Tantalum replacing boron in cubic BN (neutral defect with 2 unpaired electrons, concentration 1 × 10²⁰ cm⁻³) was studied in r²SCAN + T-matrix and Boltzmann transport (remark: this method missed its lab check; leaves out scattering by the defect's spin or reorientation), where its relative lowering of the 300 K lattice thermal conductivity equals 68 % and its thermal resistivity increment ΔW (300 K) equals 2.6 m K/kW.
Within r²SCAN + T-matrix and Boltzmann transport, titanium replacing silicon in beta-SiC (neutral charge state, defect density 1×10²⁰ cm⁻³) (remark: this method missed its lab check; may not be converged in the phonon mesh) is found to have a relative lowering of the 300 K lattice thermal conductivity of 44 % and a thermal resistivity increment ΔW (300 K) of 1.6 m K/kW.
Within r²SCAN + T-matrix and Boltzmann transport, Zn on Mg's site in MgO in Fm-3m (neutral, 1e20 defects/cm³) (remark: this method missed its lab check) is found to have a relative lowering of the 300 K lattice thermal conductivity of 15 % and a thermal resistivity increment ΔW (300 K) of 3.3 m K/kW.
Within HSE06 (partly with r²SCAN force constants) + T-matrix and Boltzmann transport, a vacancy on Ga's site in α-Ga2O3 in R-3c (charge -3, no free-carrier scattering, 1e20 defects/cm³, averaged over directions) (remark: the same calculation in r2SCAN missed its lab check on dopants that give free carriers; the defect's scattering is probably a little low; the change in the bonds probably reaches beyond the atoms calculated; a lower structure may have been missed; this charge state may not be the stable one) is found to have a relative lowering of the 300 K lattice thermal conductivity of 20 % and a thermal resistivity increment ΔW (300 K) of 17 m K/kW.
Within r²SCAN + T-matrix and Boltzmann transport, tungsten replacing gallium in zinc-blende GaP in #216 (defect charge -1, concentration 1e20 cm⁻³, carrier-phonon scattering not included) (remark: this method missed its lab check on dopants that give free carriers; the defect's scattering is probably a little low) is found to have a relative lowering of the 300 K lattice thermal conductivity of 60 % and a thermal resistivity increment ΔW (300 K) of 15 m K/kW.
Within r²SCAN + T-matrix and Boltzmann transport, vanadium replacing gallium in ZnInGaO4 in #160 (ordered structure, charge state +2, phonon-carrier scattering neglected, defect concentration 1×10²⁰ cm⁻³, directionally averaged) (remark: this method missed its lab check on dopants that give free carriers; the defect's scattering is probably a little low; the real, disordered material conducts heat much less well; probably a little high, from the phonon mesh) is found to have a relative lowering of the 300 K lattice thermal conductivity of 8.6 % and a thermal resistivity increment ΔW (300 K) of 3.8 m K/kW.
Within HSE06 (partly with r²SCAN force constants) + T-matrix and Boltzmann transport, H on C's site in C in Fd-3m (charge -1, 2 unpaired electrons, H relaxed off the site, no free-carrier scattering, 1e20 defects/cm³) (remark: the same calculation in r2SCAN missed its lab check on dopants that give free carriers; leaves out scattering by the defect's spin or reorientation; from a small supercell, whose images affect the defect strongly) is found to have a relative lowering of the 300 K lattice thermal conductivity of 66 % and a thermal resistivity increment ΔW (300 K) of 0.73 m K/kW.
Within r²SCAN + T-matrix and Boltzmann transport, an interstitial arsenic atom in Ge-I (defect charge -1, concentration 1e20 cm⁻³, carrier-phonon scattering not included) (remark: this method missed its lab check on dopants that give free carriers; rough, as an atom is too loosely held to be harmonic) is found to have a relative lowering of the 300 K lattice thermal conductivity of 53 % and a thermal resistivity increment ΔW (300 K) of 19 m K/kW.